First-principles data

Pb2YSbO6 [Fm-3m] by HSE06 (remark: doubtful: the k-mesh, or the interpolation on it, may be too coarse) → onset of strong absorption (10 per μm) 4.339 eV
Al2Ga4N5P [Cm] by PET-OMAD-S (machine-learned potential) → volume 12 Å³ per atom